Formula & Space group & Case & Method & Remark & Result \\
\hline
a-HfO₂/a-InGa₃Zn₂O₈ stack & - & O atom (bonded to 1 H at 0.98 Å and 2 Hf at 2.11 to 2.18 Å; bonded to the added H; 5.2 Å into the amorphous HfO2 from the interface) at interstitial H (charge +1; 5.7 Å into the amorphous HfO2 from the interface) in a stack & r²SCAN ΔSCF on HSE06 geometries & atoms' shifts narrowly missed their lab check; one small model of the interface; includes a wider rearrangement of the stack & O 1s binding energy shift relative to the average inside the defect-free amorphous HfO₂ 1.57 eV \\
amorphous HfO₂/monolayer MoS₂ stack & - & O atom (bonded to 3 Hf at 2.12 to 2.29 Å; 0.0 Å from the defect's centre; 2.0 Å into the amorphous HfO2 from the interface) at an O dangling bond (backed by three Hf) (charge 0; spin moment 1 μB; 2.0 Å into the amorphous HfO2 from the interface) in a stack & HSE06 ΔSCF on HSE06+D3(BJ) geometries & atoms' shifts narrowly missed their lab check; one small model of the interface; the mean of any spin-split line; the carrier is trapped on other atoms nearby & O 1s BE shift vs. the same atom without the defect -2.24 eV \\
a-Al₂O₃/a-InGaZnO₄ stack & - & O atom (bonded to 2 Al at 1.75 to 1.76 Å and 1 Ga at 1.94 Å; 3.9 Å from the defect's centre; 1.2 Å into the amorphous Al2O3 from the interface) at an O vacancy with 2 N in place of 2 O beside it (charge +2; 0.8 Å into the amorphous InGaZnO4 from the interface) in a stack & PBEsol ΔSCF on HSE06 geometries & atoms' shifts narrowly missed their lab check; one small model of the interface; includes a wider rearrangement of the stack & O 1s BE shift vs. the same atom without the defect 1.02 eV; initial-state term of ΔEB(O 1s) relative to the same atom in the defect-free model 1.52 eV; ΔEB^final(O 1s), screening term only, vs. the same atom without the defect -0.50 eV \\
baddeleyite (zirconium dioxide) & - & Ge–Ge defect pair (Ge_Zr–Ge_Zr), charge 0, atom: O with 1 Ge at 1.88 Å and 2 Zr at 2.20 to 2.22 Å, 1.9 Å from the defect & r²SCAN ΔSCF & such values missed their lab check & oxygen 1s core-electron binding energy minus its value at the same site in the defect-free lattice -0.08 eV; ΔEB(O 1s) relative to the perfect-crystal O site average 0.14 eV; initial-state contribution to the O 1s core-level shift relative to the same site in the perfect crystal 0.00 eV; final-state term of the O 1s CLS (referenced to the equivalent site in the defect-free bulk) -0.08 eV \\
amorphous GaZnO_x (Ga/Zn = 2/1) & - & O atom (neighbours Ga at 1.79 Å (which has 4 O), Ga at 1.88 Å (4 O), Zn at 1.94 Å (4 O)), defect-free, melt-quenched sample 8 & r²SCAN ΔSCF & not checked against measurements; a learned potential made the glass & XPS chemical shift ΔEb of the O 1s level relative to its mean in the defect-free film -0.04 eV \\
SiO₂ on (112̄0) 4H-SiC & - & O atom (bonded to 3 Si at 1.71 to 1.87 Å; 2.3 Å from the defect's centre; 0.5 Å into the 4H-SiC from the interface) at a Si vacancy (charge +1; spin moment 1 μB; 2.2 Å into the 4H-SiC from the interface) in a stack & r²SCAN ΔSCF on HSE06 geometries & atoms' shifts narrowly missed their lab check; one small model of the interface; the mean of any spin-split line; includes a wider rearrangement of the stack; atoms move off their sites & O 1s BE shift vs. the same atom without the defect 2.01 eV \\
hydroxylated hexagonal La₂O₃(0001) (10.0 OH/nm²) & - & O atom (bonded to H and C, and to La of the surface; accepting 2 H bonds from O, donating an H bond to O) of intact adsorbed iPrOH, adsorbed at an areal density of 0.83/nm² & HSE06 ΔSCF on r²SCAN+rVV10 geometries & its lab check passed, but had no case like this; one of several forms of this termination; the surface is metastable, as it has a lower form; the substrate's O line converged slowly; a little less sure, as it converged slowly & O 1s binding energy shift relative to the substrate peak 3.81 eV \\
SiO₂/Si(001) structure after nitridation & - & O atom (bonded to 2 Si at 1.62 Å with an angle of 131°; 3.5 Å from the defect's centre; 2.0 Å into the amorphous SiO2 from the interface) at a Si dangling bond (backed by three Si) with added Cl (charge 0; 0.4 Å into the Si from the interface) in a stack & HSE06 ΔSCF & atoms' shifts narrowly missed their lab check; one small model of the interface & O 1s binding energy shift relative to the average inside the defect-free amorphous SiO₂ -0.31 eV \\
amorphous In-Ga-Zn oxide (In:Ga:Zn = 3:1:1) & - & O atom (of a hydroxyl; neighbours Zn at 2.00 Å (which has 4 O), In at 2.24 Å (5 O), In at 2.52 Å (5 O); H at 0.992 Å; 0.99 Å from the defect) at an O vacancy holding two H (charge +2; as one H on metal and a hydroxyl; the missing O was bonded to 3 In and 1 Zn; nearest metals In at 2.1 Å, In at 2.2 Å, Zn at 2.7 Å, In at 2.7 Å and Zn at 2.9 Å) & r²SCAN ΔSCF & a learned potential made the glass; without the cell's charged background, about 0.2 eV higher per unit of positive charge & XPS chemical shift ΔEb of the O 1s level relative to its mean in the defect-free film 1.29 eV \\
amorphous In-Ga-Zn oxide (In:Ga:Zn = 1:1:4) & - & O atom (neighbours Zn at 1.97 Å (which has 3 O), Zn at 1.99 Å (4 O), In at 2.12 Å (6 O), Zn at 2.15 Å (4 O); H at 2.24 Å; 2.04 Å from the defect) at an O vacancy with one H 4.2 Å away (charge -1; as H on metal; the missing O was bonded to 4 Zn; the metals nearest to the vacant site are Zn at 1.5 Å, Zn at 1.7 Å, In at 2.1 Å, Zn at 2.7 Å and Zn at 3.3 Å) & LAK ΔSCF on r²SCAN geometries & not checked against measurements; a learned potential made the glass; it may ionize in a larger cell; metals trap two of the electrons, and in HSE06 such forms are almost never as stable as charge +1; without the cell's charged background, about 0.2 eV higher per unit of positive charge & XPS chemical shift ΔEb of the O 1s level relative to its mean in the defect-free film -0.90 eV \\
amorphous SiO2 on amorphous InGaZnO4 (model 2) & - & O atom (bonded to 1 H at 0.96 Å, 1 Ga at 2.05 Å and 1 In at 2.07 Å; bonded to the added H; 0.9 Å into the amorphous InGaZnO4 from the interface) at interstitial H (charge +1; 0.6 Å into the amorphous InGaZnO4 from the interface) in a stack & HSE06 ΔSCF & atoms' shifts narrowly missed their lab check; one small model of the interface; atoms move off their sites & O 1s binding energy shift relative to the average inside the defect-free amorphous InGaZnO₄ 1.79 eV \\
clean Ru(0001) & - & O atom (bonded to H and P; one of 2 alike) of intact adsorbed BuPO3H2, adsorbed at an areal density of 0.63/nm² & r²SCAN ΔSCF on r²SCAN+rVV10 geometries & not checked against measurements & core-level O 1s binding-energy shift (relative to O bonded to H and P in gaseous BuPO3H2, after adding the adsorbate-free surface's work function) -1.45 eV; initial-state part of the O 1s shift (relative to O bonded to H and P in gaseous BuPO3H2, after adding the adsorbate-free surface's work function) 1.23 eV; final-state (screening) part of the O 1s shift (relative to O bonded to H and P in gaseous BuPO3H2, after adding the adsorbate-free surface's work function) -2.68 eV \\
SiO2 on Si0.75Ge0.25(001) strained to Si & - & O atom (bonded to 1 H at 1.05 Å and 2 Si at 1.72 to 1.73 Å; bonded to the added H; 4.2 Å into the amorphous SiO2 from the interface) at interstitial H (charge +1; 4.8 Å into the amorphous SiO2 from the interface) in a stack & HSE06 ΔSCF & atoms' shifts narrowly missed their lab check; one small model of the interface; the alloy is an ordered stand-in & O 1s BE shift vs. the same atom without the defect 3.15 eV \\
monoclinic hafnia & No. 14 & Ba–vacancy defect pair (Ba_Hf–V_O), charge 0, on the O site with 3 Hf at 2.04 to 2.14 Å, atom: O with 2 Hf at 1.95 to 2.05 Å and 1 Ba at 2.38 Å, 2.4 Å from the defect & r²SCAN ΔSCF & such values missed their lab check & oxygen 1s core-electron binding energy minus its value at the same site in the defect-free lattice -0.76 eV; ΔEB(O 1s) relative to the perfect-crystal O site average -1.00 eV; initial-state contribution to the O 1s core-level shift relative to the same site in the perfect crystal -0.74 eV; final-state term of the O 1s CLS (referenced to the equivalent site in the defect-free bulk) -0.02 eV \\
zinc-blende ZnS(110) with one H₂S per top-layer Zn, one third dissociated to SH + H & - & O atom (bonded to Mo; accepting an H bond from S; one of 2 alike) of intact adsorbed MoO2Cl2, adsorbed at an areal density of 0.82/nm² & HSE06 ΔSCF on r²SCAN+rVV10 geometries & not checked against measurements; the surface is metastable, as it has a lower form; less sure, as electrons probably drifted into a level that the hole pulls down & EB(O 1s) − EB(O 1s, O bonded to Mo in MoO₂Cl₂ gas) -2.55 eV \\
hydroxylated bixbyite Y2O3(111), with 3.1 bridging OH per nm² & - & O atom (in C5HF6O2; bonded to C, and to Y of the surface; one of 2 alike) of reacted hexafluoroacetylacetone (enol) (split into C5HF6O2 (on Y) and H (on O)), coverage 0.52 per nm² & PBEsol ΔSCF on r²SCAN+rVV10 geometries & not checked against measurements; other products may be lower; less sure, as electrons probably drifted into a level that the hole pulls down & O 1s XPS binding-energy shift relative to O bonded to C in gaseous 1,1,1,5,5,5-hexafluoro-2,4-pentanedione -2.71 eV \\
InGaZnO₄ quenched into the amorphous state at 3 K ps⁻¹ & - & O atom (of a hydroxyl; neighbours Ga at 1.89 Å (which has 4 O), Zn at 2.03 Å (4 O), Zn at 2.13 Å (5 O); H at 1.018 Å; 1.02 Å from the defect) at interstitial H (charge +1; as a hydroxyl; nearest metals Ga at 2.2 Å, Zn at 2.4 Å, Zn at 2.4 Å, Zn at 2.5 Å and In at 2.7 Å) & LAK ΔSCF on r²SCAN geometries & a learned potential made the glass; without the cell's charged background, about 0.2 eV higher per unit of positive charge & XPS chemical shift ΔEb of the O 1s level relative to its mean in the defect-free film 1.12 eV \\
amorphous GaZnO_x (Ga/Zn = 1/5) & - & O atom (neighbours Ga at 1.83 Å (which has 4 O), Zn at 1.93 Å (4 O), Zn at 2.03 Å (4 O), Zn at 2.06 Å (3 O); 2.45 Å from the defect) at an O vacancy holding one H (charge +1; as H on metal; the missing O was bonded to 1 Ga and 2 Zn; nearest metals Zn at 1.7 Å, Zn at 1.9 Å, Ga at 2.4 Å, Zn at 2.8 Å and Zn at 2.8 Å) & HSE06 ΔSCF on r²SCAN geometries & not checked against measurements; a learned potential made the glass; without the cell's charged background, about 0.2 eV higher per unit of positive charge & XPS chemical shift ΔEb of the O 1s level relative to its mean in the defect-free film 0.96 eV \\
In₂O₃ with an amorphous structure & - & random atom, pristine & HSE06 ΔSCF on r²SCAN geometries & not checked against measurements; a learned potential made the glass & highest of 56 site-resolved oxygen 1s binding-energy shifts, with the oxygen mean in the defect-free film taken as zero 0.79 eV; site-to-site variation (1σ) in the O 1s core-level shift across 56 sites 0.35 eV; O 1s XPS binding-energy shift from the element's average in the defect-free film (mean over the 19 sites 3-fold coordinated by In) -0.27 eV; O 1s XPS binding-energy shift from the element's average in the defect-free film (mean over the 37 sites 4-fold coordinated by In) 0.17 eV \\
Ge(100)-(2×1), with one OH and one H on each dimer, and every OH on the same side of the row & - & O atom (in C5H2F6O2; bonded to C, and to Ge of the surface; accepting an H bond from O) of reacted hexafluoroacetylacetone (enol) (turned into C5H3F6O3 (with OH from the slab, on Ge)), coverage 0.78 per nm² & r²SCAN ΔSCF on r²SCAN+rVV10 geometries & not checked against measurements; other products may be lower & O 1s XPS binding-energy shift relative to O bonded to C in gaseous 1,1,1,5,5,5-hexafluoro-2,4-pentanedione -2.59 eV; initial-state part of the O 1s shift (relative to O bonded to C in gaseous Hhfac) -0.60 eV; O 1s final-state (relaxation) shift relative to O bonded to C in gas-phase hfacH -1.99 eV \\
amorphous HfO2 on amorphous In3GaZn2O8 & - & O atom (bonded to 2 Hf at 2.00 to 2.06 Å and 1 Zn at 2.01 Å; 1.0 Å from the defect's centre; 0.9 Å into the amorphous HfO2 from the interface) at an O vacancy (charge +2; 0.1 Å into the amorphous HfO2 from the interface) in a stack & r²SCAN ΔSCF on HSE06 geometries & atoms' shifts narrowly missed their lab check; one small model of the interface; includes a wider rearrangement of the stack; atoms move off their sites & O 1s binding energy shift relative to the average inside the defect-free amorphous HfO₂ 0.93 eV \\
a-InGaZnO (In:Ga:Zn = 4:1:1) & - & O atom (neighbours Zn at 1.95 Å (which has 5 O), In at 2.17 Å (5 O), In at 2.20 Å (5 O), In at 2.29 Å (7 O); 2.58 Å from the defect) at interstitial H (charge -1; as H on metal; nearest metals Zn at 1.7 Å, In at 1.9 Å, In at 3.1 Å, Zn at 3.2 Å and In at 3.2 Å) & r²SCAN ΔSCF & not checked against measurements; a learned potential made the glass; usually not the lowest form at this charge; without the cell's charged background, about 0.2 eV higher per unit of positive charge & XPS chemical shift ΔEb of the O 1s level relative to its mean in the defect-free film -0.64 eV \\
a-Al₂O₃/a-SiO₂ stack & - & O atom (bonded to 3 Al at 1.81 to 1.95 Å; 2.0 Å from the defect's centre; 3.0 Å into the amorphous Al2O3 from the interface) at an O vacancy (charge +2; 3.7 Å into the amorphous Al2O3 from the interface) in a stack & HSE06 ΔSCF & atoms' shifts narrowly missed their lab check; one small model of the interface; includes a wider rearrangement of the stack & O 1s BE shift vs. the same atom without the defect 1.40 eV \\
hydroxylated α-cristobalite SiO₂(101) (single silanols, 4.9 OH/nm²) & - & O atom (in C10H24N3O3W; bonded to O and C) of the adsorbed product of the step O-W(NtBu)2(NMe2)* + O3 → O-W(NtBu)2(NMeCH2-OOOH)* (earlier: W(NtBu)2(NMe2)2 binds at O-H and loses NMe2 as HNMe2), adsorbed at an areal density of 0.61/nm² & HSE06 ΔSCF on r²SCAN+rVV10 geometries & not checked against measurements; the product may have lower forms; less sure, as electrons probably drifted into a level that the hole pulls down & chemical shift ΔEb of the oxygen 1s binding energy relative to oxygen bonded to oxygen in O₃ vapour -2.26 eV \\
pristine GaAs(110) & - & O atom (bonded to C) of intact adsorbed CO, adsorbed at an areal density of 0.74/nm² & r²SCAN ΔSCF on r²SCAN+rVV10 geometries & not checked against measurements; less sure, as electrons probably drifted into a level that the hole pulls down & EB(O 1s) − EB(O 1s, O bonded to C in CO gas) -3.37 eV; core-hole screening part of the O 1s CLS relative to O bonded to C in an isolated CO molecule -4.47 eV \\
Al₂O₃/GaN(0001) stack & - & O atom (bonded to 2 Al at 1.94 to 1.96 Å and 2 Ga at 2.01 to 2.07 Å; 4.4 Å from the defect's centre; 0.8 Å into the amorphous Al2O3 from the interface at the Ga face (0001) of GaN) at an N vacancy with added 2 F (charge +1; 1.1 Å into the GaN from the interface at the Ga face (0001) of GaN) in a stack & PBEsol ΔSCF on HSE06 geometries & atoms' shifts narrowly missed their lab check; one small model of the interface; the glass has partly ordered; includes a wider rearrangement of the stack & O 1s binding energy shift relative to the average inside the defect-free amorphous Al₂O₃ -0.49 eV; O 1s core-level shift in the initial-state approximation, relative to the average for atoms inside the amorphous Al₂O₃ in the absence of the defect 0.48 eV; screening contribution to the O 1s binding-energy shift with respect to the average inside the a-Al₂O₃ without the defect -0.97 eV \\
m-HfO₂(010) between two Mo(110) contacts (5.6 extra O/nm²) & - & O atom (bonded to 4 Hf at 2.15 to 2.33 Å; 2.4 Å from the defect's centre; 4.1 Å into the monoclinic HfO2(010) from the electrode's outer plane) at H on O's site (1.8 Å into the monoclinic HfO2(010) from the electrode's outer plane) in a stack & r²SCAN ΔSCF & atoms' shifts narrowly missed their lab check; one small model of the interface & O 1s BE shift vs. the same atom without the defect 0.18 eV \\
amorphous HfO2 on amorphous Al2O3 & - & O atom (bonded to 2 Al at 1.78 to 1.79 Å and 1 Hf at 2.04 Å; 3.3 Å from the defect's centre; 1.0 Å into the amorphous Al2O3 from the interface) at interstitial H (charge +1; 0.6 Å into the amorphous HfO2 from the interface) in a stack & HSE06 ΔSCF & atoms' shifts narrowly missed their lab check; one small model of the interface; includes a wider rearrangement of the stack & O 1s BE shift vs. the same atom without the defect 0.15 eV \\
a-InGaZnO (In:Ga:Zn = 5:1:6) & - & O atom (of a hydroxyl; neighbours In at 2.09 Å (which has 6 O), Zn at 2.12 Å (4 O), In at 2.34 Å (5 O); H at 0.975 Å; 0.98 Å from the defect) at interstitial H (charge -1; as a hydroxyl; nearest metals Zn at 2.4 Å, In at 2.4 Å, Zn at 2.4 Å, In at 2.5 Å and Zn at 2.9 Å) & HSE06 ΔSCF on r²SCAN geometries & a learned potential made the glass; the structure isn't a minimum in HSE06; it may ionize in a larger cell; metals trap two of the electrons, and in HSE06 such forms are almost never as stable as charge +1; without the cell's charged background, about 0.2 eV higher per unit of positive charge & XPS chemical shift ΔEb of the O 1s level relative to its mean in the defect-free film 1.28 eV \\
amorphous InZnO_x (In/Zn = 1/2) & - & O atom (neighbours Zn at 1.95 Å (which has 4 O), Zn at 2.00 Å (4 O), In at 2.10 Å (5 O), Zn at 2.45 Å (3 O); 3.34 Å from the defect) at an O vacancy (charge 0; the missing O was bonded to 1 In and 2 Zn; nearest metals Zn at 1.6 Å, Zn at 1.6 Å, In at 1.9 Å, Zn at 3.3 Å and Zn at 3.4 Å) & LAK ΔSCF on r²SCAN geometries & not checked against measurements; a learned potential made the glass & XPS chemical shift ΔEb of the O 1s level relative to its mean in the defect-free film 0.15 eV \\
a-InGaZnO (In:Ga:Zn = 1:1:2) & - & O atom (neighbours Ga at 1.85 Å (which has 4 O), Zn at 1.92 Å (5 O), In at 2.04 Å (5 O); 3.28 Å from the defect) at an O vacancy (charge 0; the missing O was bonded to 1 In, 1 Ga and 2 Zn; nearest metals Ga at 1.6 Å, In at 1.6 Å, Zn at 2.7 Å, Zn at 2.9 Å and Ga at 3.1 Å) & LAK ΔSCF on r²SCAN geometries & not checked against measurements; a learned potential made the glass & XPS chemical shift ΔEb of the O 1s level relative to its mean in the defect-free film -0.10 eV \\
amorphous InGaO_x (In/Ga = 1/2) & - & O atom (of those within 4 Å) whose 1s level changes most at interstitial H (charge -1) & HSE06 ΔSCF on r²SCAN geometries & not checked against measurements; a learned potential made the glass; without the cell's charged background, about 0.2 eV higher per unit of positive charge; some sites include a lasting rearrangement of the glass; most sites probably have a lower form & average O 1s binding energy of the 13 sites bonded to 1 In and 2 Ga minus the average for O in the defect-free film -0.30 eV \\